Al$_{5}$As$_{3}$Se$_{2}$S (Pmm2), carriers: both
functional: a thermal average over PBEsol's bands (fitted to HSE06's)
electrons' conductivity mass on HSE06's bands: 0.402 mₑ

TaNi$_{4}$P$_{2}$ (P4$_{2}$/mnm)
functional: DFT-r2SCAN
volume: 11.5 Å³/atom

TiTaN (P3m1)
functional: the bands' velocities (r²SCAN, with PBEsol's spin-orbit correction)
plasma energy in r2SCAN, with any correction for spin-orbit coupling: 3.21 eV

stannite Cu$_{2}$ZnGeTe$_{4}$
functional: r²SCAN+rVV10
density: 6.01 g/cm³
energy above competing phases: 14 meV/atom
cohesive energy: 3.21 eV/atom
states at Fermi level: 0.04 per eV per atom
lab value: density 6.067 g/cm³ (stannite, 300 K, X-ray)

GaAl$_{4}$Sb$_{5}$ (Imm2)
functional: DFT-r2SCAN
volume: 29.3 Å³/atom

Tl4As2S5 (Cm)
functional: an independent-particle absorption spectrum (r²SCAN, shifted to HSE06's gap)
calculated height of the onset of absorption above the band gap: 0.43 eV
birefringence at 589 nm: 0.377
refractive index at 589 nm: 3.51

MgB$_{2}$O$_{4}$ (C2/c)
functional: r²SCAN+rVV10
density: 3.37 g/cm³
energy above competing phases: 21 meV/atom
cohesive energy: 6.43 eV/atom

CaY$_{2}$Ge$_{4}$O$_{12}$ (Cmme)
functional: r²SCAN with independent particles and HSE06's gap, where absorption reaches 1 per μm
photon energy at which absorption reaches 1 per μm: 5.41 eV

wurtz-stannite Li$_{2}$CdSnS$_{4}$
functional: DFT-r2SCAN
shear modulus: 16 GPa
Young's modulus: 43 GPa

WTe$_{3}$O$_{12}$ (P-1), temperature: 300, grain: 20, mass of: O, mass: 64.0
functional: Boltzmann equation in the hybrid HSE06, with O's mass set to 64
mean lattice thermal conductivity at 300 K by the Boltzmann equation in HSE06, with one element's mass changed: 14.16 W/(m K)
lattice thermal conductivity in its best direction at 300 K by the Boltzmann equation in HSE06, with one element's mass changed: 16.74 W/(m K)
lattice thermal conductivity in its worst direction at 300 K by the Boltzmann equation in HSE06, with one element's mass changed: 12.25 W/(m K)
ratio of the best direction's lattice thermal conductivity to the worst's at 300 K by the Boltzmann equation in HSE06, with one element's mass changed: 1.37
mean lattice thermal conductivity with one isotope of each element at 300 K by the Boltzmann equation in HSE06, with one element's mass changed: 14.25 W/(m K)
mean width of the phonons, as a share of their frequency, at 300 K by the Boltzmann equation in HSE06, with one element's mass changed: 0.95 %

CsNdCdTe3 (Cmcm)
functional: r²SCAN+rVV10
shear modulus: 13 GPa
Young's modulus: 32 GPa

HfAs2 (Pnma)
functional: r²SCAN, from the optical spectrum
plasma energy of the free electrons: 1.67 eV

Cu$_{5}$V$_{2}$O$_{10}$ (P-1)
functional: r²SCAN+U
calculated least direct gap: 1.83 eV

CuIn2AsSe2 (I-4m2)
functional: DFT-HSE06
calculated band gap: 0.52 eV

SrCaMgBi2 (Cmc21)
functional: r²SCAN+rVV10
lattice thermal conductivity along a at 300 K by the Boltzmann equation in r2SCAN: 2.22 W/(m K)
lattice thermal conductivity along b at 300 K by the Boltzmann equation in r2SCAN: 1.39 W/(m K)
lattice thermal conductivity along c at 300 K by the Boltzmann equation in r2SCAN: 1.09 W/(m K)
free path beyond which half of the heat is carried at 300 K by the Boltzmann equation in r2SCAN: 31.4 nm
mean lattice thermal conductivity with one isotope of each element at 300 K by the Boltzmann equation in r2SCAN: 1.59 W/(m K)
share of the heat-carrying phonons' scattering that is by four-phonon collisions at 300 K by the Boltzmann equation in r2SCAN: 12.0 %

MgSnAsP (I212121), temperature: 600
functional: DFT-r2SCAN
lattice thermal conductivity in its best direction at 600 K by the Boltzmann equation in r2SCAN: 6.22 W/(m K)
mean lattice thermal conductivity with one isotope of each element at 600 K by the Boltzmann equation in r2SCAN: 6.09 W/(m K)
share of the heat-carrying phonons' scattering that is by four-phonon collisions at 600 K by the Boltzmann equation in r2SCAN: 15.88 %
free path beyond which half of the heat is carried at 600 K by the Boltzmann equation in r2SCAN: 97.0 nm
lattice thermal conductivity along a at 600 K by the Boltzmann equation in r2SCAN: 5.79 W/(m K)
lattice thermal conductivity along b at 600 K by the Boltzmann equation in r2SCAN: 6.04 W/(m K)

SrGa$_{2}$As$_{2}$ (P2/m), temperature: 300, bands: hse06, carriers: electrons, doping: 18
functional: perturbation theory (r²SCAN)
electronic permittivity, as AMSET was given it: 11.6

(11-26) PrAgAl$_{2}$ surface (R-3m)
functional: DFT-r2SCAN
surface energy: 1.17 J/m2

Ca$_{4}$Al$_{6}$O$_{12}$Te (I-43m)
functional: DD-r²SCANH with spin-orbit coupling
excess of the least direct gap over the band gap by DD-r2SCANH: 0.00 eV

TmAgTe2 (thulium silver telluride) (P-3m1, trigonal)
functional: r²SCAN+rVV10
volume: 27.6 Å³/atom

CrAl$_{3}$ (I4/mmm)
functional: r²SCAN, with a core hole
mean Al 2p3/2 binding energy with a core hole: 72.30 eV
range of the Al 2p3/2 binding energies over the sites: 0.13 eV

Hf$_{4}$C$_{3}$ (R-3m)
functional: DFT-r2SCAN
shear modulus: 95 GPa
Young's modulus: 243 GPa

Cu2ZnSiTeS3 (Cm)
functional: Boltzmann equation in r²SCAN
share of the lattice thermal conductivity that is tunnelling between modes at 300 K by the Boltzmann equation in r2SCAN: 1.70 %
ratio of the lattice thermal conductivity in r2SCAN at 300 K in the best direction to that in the worst: 1.27
lattice thermal conductivity in r2SCAN at 300 K in the worst direction: 5.12 W/(m K)
mean width of the phonons, as a share of their frequency, in r2SCAN at 300 K: 2.9 %
mean lattice thermal conductivity at 300 K by the Boltzmann equation in r2SCAN: 5.65 W/(m K)

Na2Mg3Mo4O16 (P1)
functional: DFT-r2SCAN
formation energy: -2.43 eV/atom